Calculated properties

Compound  Space group  Theory  D(E) averaged from about 0.4 eV below to about 0.4 eV above E_F [states/eV per atom]
Bi1 P1 Sc2  P63/mmc  vdW-DF2  0.491